First-principles data

According to rev-vdW-DF2//r2SCAN+rVV10, H2 adsorbed on a full inhibitor layer of aniline (bound by aniline + OH* → C6H6N* + H2O; 3.6 per nm²) on OH-terminated wz-CoO(0001), 5.7 bridge-bonded OH per nm², a model for cobalt's native oxide (cell footprint 1.40 nm²) (remark: r2SCAN+rVV10 missed its lab check on layers' densities and losses; includes a rearrangement of the surface; the reference surface relaxed to a lower form; this method nearly closes the oxide's gap) has a molecular ΔE_ads (negative for binding) of -0.20 eV. At the r2SCAN-D4//ωB97X-D3(BJ) level, gas-phase I⁺ formation via e⁻ + CuI → Cu + I⁺ + 2e⁻ (remark: not checked against measurements; includes a large, rough spin-orbit shift) shows a 0 K thermochemical threshold energy of 13.23 eV. At the r2SCAN molecular dynamics level, the Al PKA in Al2O3 (aluminum(III) oxide) (corundum lattice, primary knock-on atom with 6 bonds to O, 190-atom simulation cell at 0 K, initial velocity along [1 -0.81 -0.19 -0.49], 39° off the direction of a bond partner, impact parameter 0.7 Å for the Al atom 3.1 Å ahead, one run at a recoil energy of 56.3 eV) shows a potential energy increase ΔU with respect to the ideal lattice after 36.41 fs of 29.91 eV, a potential energy increase ΔU with respect to the ideal lattice after 55.72 fs of 34.83 eV, a potential energy increase ΔU with respect to the ideal lattice after 80.71 fs of 33.04 eV, a potential energy increase ΔU with respect to the ideal lattice after 121.38 fs of 25.55 eV, a potential energy increase ΔU with respect to the ideal lattice after 182.13 fs of 24.10 eV and a potential energy increase ΔU with respect to the ideal lattice after 273.12 fs of 19.80 eV. According to PBE0-D3(BJ)//ωB97X-D3(BJ), the gas-phase dissociation InH2(NEt2) → InH(NEt2) + H (remark: not checked against measurements) has a BDE(0 K) of 2.89 eV. At the r2SCAN+rVV10//rev-vdW-DF2 level, the reaction Rh(C2H4)2(acac)(g) → Rh(s) + CH2CO(g) + 2 C2H4(g) + C2H2(g) + CO(g) + 3/2 H2(g) (acac: acetylacetonate) (remark: this method missed its lab check, putting depositions too far uphill) shows a ΔE_elec of reaction of 6.36 eV, a ΔrG at 200 °C, pi = 1 bar for every gas of 1.67 eV, a ΔrG at 300 °C, pi = 1 bar for every gas of 0.84 eV and a ΔrG at 400 °C, pi = 1 bar for every gas of 0.01 eV. At the rev-vdW-DF2 level, an ordered monolayer of the aminosilane C10H17NSi (O-H* + R-SiMe2(NMe2) → O-SiMe2R* + HNMe2, R = phenyl) on α-cristobalite SiO2(101) surface with 4.9 single silanol groups per nm² (molecular coverage 2.45 nm⁻², 2 per periodic cell) (remark: not checked against measurements) shows an energy of reaction per attached molecule starting from the unfunctionalised substrate and the gas (negative if downhill) of -1.01 eV and an energy change per unit area on reaction of the gas with the uncoated surface (negative if energy is released) of -2.5 eV/nm². According to HSE06, a substitutional fluorine impurity (F_O) in amorphous In-Ga-Zn-O of composition In:Ga:Zn = 1:3:6 (O site originally coordinated by two Ga (1.82, 1.83 Å) and one Zn (1.98 Å), Fermi level at the CBM, referenced to ½F2 and ½O2) (remark: a learned potential made the glass; not checked against measurements; one site in one model) has a formation energy in charge state +1 of 0.07 eV. At the LC-ωPBE-D3(BJ)/SMD//B3LYP-D4 level, the aqueous cleavage of the In-O bond of [In(OH)3-OSi(OH)3]⁻ (a cluster model of a silicate of In) by HF with H3O⁺ (3 additional explicit water molecules, 1 M preassociated etchant, incoming ligand binds to the metal first) (remark: this method missed its lab check; includes the metal's uptake of water; the metal may hold too few waters; forms with a further bridge, which can be much lower, were left out) shows a free energy of the product complex with respect to the isolated reactants at 25 °C of -80.9 kJ/mol. At the r2SCAN level, technetium at the hafnium position in monoclinic hafnia (N↑ − N↓ equivalent to 2 μB at q = +1 and 3 μB at q = 0) shows a total mass-weighted distortion ΔQ (+1/0) of 3.38 amu^½ Å and a largest single-atom relaxation between charge states +1 and 0 of 0.34 Å. According to LAK with a full core hole on r2SCAN geometries, an O atom (of a hydroxyl; neighbours Ga at 1.95 Å (which has 4 O), Ga at 2.17 Å (5 O), Zn at 2.20 Å (5 O); H at 0.976 Å; 0.98 Å from the defect) at interstitial H (charge +1; as a hydroxyl; nearest metals Ga at 2.4 Å, Ga at 2.6 Å, Zn at 2.6 Å, Zn at 2.9 Å and Ga at 3.0 Å) in low-density a-InGaZnO4 (ρ = 5.53 g/cm³) (remark: such values missed their lab check; a learned potential made the glass) has an O K-edge onset energy relative to that of the same atom in the defect-free cell of 1.42 eV and an O K-edge NEXAFS centroid shift referenced to the same atom without the defect of 0.62 eV. At the ωB97M-V//ωB97X-D3(BJ) level, electron ionization of gaseous PO(OH) with neutral loss of PO to leave OH⁺ and 2 free electrons (remark: not checked against measurements) shows a 0 K thermochemical threshold energy of 17.78 eV. According to r2SCAN+rVV10, a surface Mg atom (bonded to 5 O, and to Cl of the adsorbate; 0.1 Å above the adsorbate-free surface's top heavy atom; one of 4 alike) beside intact adsorbed ZrCl4 on clean (100) surface of MgO (coverage = 0.71/nm2) (remark: a bond of the surface opens) has a shortest Mg-O bond distance of 1.99 Å, a distance from Mg to its farthest bonded O neighbor of 2.30 Å and a length of the Mg-Cl bond to the adsorbed species of 2.73 Å. At the ωB97M-V//ωB97X-D3(BJ) level, the gas-phase dissociative electron attachment e⁻ + CH3I → CH2I + H⁻ (remark: not checked against measurements) shows a 0 K thermochemical threshold energy of 3.53 eV. According to rev-vdW-DF2//r2SCAN+rVV10, NH2 adsorbed on hydroxylated wurtzite ZnO(10-10), with 3.0 terminal OH, 3.0 bridging OH and 3.0 H2O per nm² (coverage 0.75 per nm², intact) (remark: not checked against measurements) has an E_ads (negative for stable adsorption) of -0.55 eV. At the rev-vdW-DF2 on r2SCAN+rVV10 geometries level, one Ar atom in amorphous-phase Al3O3N (site of lowest insertion energy in one supercell, nearest atom of the unperturbed glass 2.48 Å from its center, tightest contact Ar–O 2.71 Å) (remark: not checked against measurements; a learned potential made the glass) shows a solution energy E_sol (gas-phase reference, negative = bound) of 1.15 eV. According to HSE06 ΔSCF on r2SCAN geometries, an In atom (with a share of the trapped electrons; neighbours O at 2.13, 2.25, 2.28 and 2.32 Å; nearest metal Zn at 2.62 Å; 4.24 Å from the defect) at interstitial H (charge -1; as a hydroxyl; nearest metals Zn at 2.5 Å, Zn at 2.5 Å, Zn at 2.6 Å, Zn at 2.6 Å and In at 2.7 Å) in In-Zn-O in the amorphous phase (In:Zn at. ratio 1:2) (remark: not checked against measurements; a learned potential made the glass; it may ionize in a larger cell; metals trap two of the electrons, and in HSE06 such forms are almost never as stable as charge +1; without the cell's charged background, about 0.2 eV higher per unit of positive charge) has an In 3d XPS binding energy shift vs. the mean over In atoms in the defect-free film of -0.46 eV. At the r2SCAN+rVV10//rev-vdW-DF2 level, Al(CH3)Cl2 adsorbed on Mo(321) (remark: the same calculation in rev-vdW-DF2 missed its lab check on binding energies; some starts fell apart, so it may be short-lived) shows a ΔG_ads (harmonic approximation, 200 °C, 10 Pa) of -2.13 eV, a ΔG_ads (harmonic approximation, 300 °C, 10 Pa) of -1.86 eV and a ΔG_ads (harmonic approximation, 400 °C, 10 Pa) of -1.58 eV. According to LAK on r2SCAN geometries, an O atom (bonded to 2 In and 1 Ga; 3.70 Å from the defect) at interstitial H (charge +1; as a hydroxyl; nearest metals Ga at 2.3 Å, In at 2.6 Å, In at 2.8 Å, In at 3.0 Å and In at 3.0 Å) in In-Ga-O in the amorphous phase (In:Ga at. ratio 3:1) (remark: such values missed their lab check; a learned potential made the glass) has a ¹⁷O quadrupolar coupling constant C_Q of 4.13 MHz. According to HSE06 on r2SCAN geometries, the 18 Zn atoms in amorphous oxide with a metal composition of In:Ga:Zn = 1:2:1 (undefected host, quenched structure no. 4) (remark: such values missed their lab check; a learned potential made the glass) has an average magnitude of the ⁶⁷Zn quadrupole coupling constant C_Q over all Zn atoms of 24.9 MHz and a ⟨abs(C_Q)⟩ of ⁶⁷Zn over the 17 sites with 4 Zn–O bonds each of 25.1 MHz. At the r2SCAN+rVV10 level, polar orthorhombic (Pca21) ZrO2 with Al on 3.12% of the cation sites, Sc on 3.12% of the cation sites and compensating vacancies on 1.56% of the O sites (stress-free, one quasi-random Zr30AlScO63 cell, uniform polarization reversal with the polar and spacer layers swapping roles) shows a mean anion displacement relative to the cations of 0.513 Å and an average dynamical charge per anion along the switching path of -1.97 e. At the CCSD(T)//ωB97X-D3(BJ) level, the dipolar dissociation (DD) channel e⁻ + TiBr3 → Br⁻ + [TiBr2]⁺ + e⁻ (gas phase) (remark: not checked against measurements) shows a 0 K thermochemical threshold energy of 8.56 eV. According to r2SCAN+rVV10, a surface Si atom (bonded to 3 Si, and to O of the adsorbate; 0.3 Å below the adsorbate-free surface's top heavy atom) beside reacted HCOOH (split into CHO2 (on Si) and H (on Si)) on bare (100)-oriented silicon surface with asymmetric dimers in a primitive (2×2) pattern (coverage = 0.85/nm2) (remark: other products may be lower) has a shortest Si–Si bond of 2.35 Å, a d_max(Si–Si) of 2.41 Å and a length of the Si-O bond to the adsorbed species of 1.72 Å. At the one-shot HSE06 on r2SCAN+rVV10 orbitals and geometries level, an m-HfO2 (-111) slab in vacuum (P21/c, 6 cation layers) (bare, doped with 1 Nb for Hf and 1 N for O per 44 Å² cell, dopants in the outermost cation layer) (remark: the same calculation in r2SCAN+rVV10 missed its lab check) shows a segregation energy from the film's middle (negative if favorable) of -0.513 eV per Nb. At the PBEsol level, La-doped layered hexagonal Ga0.75Sc0.25N (4.17% of cation sites, layers held flat) (fully relaxed, single Ga34Sc12La2N48 SQS) (remark: not checked against measurements) shows a ΔE relative to wurtzite of 241.4 meV per formula unit.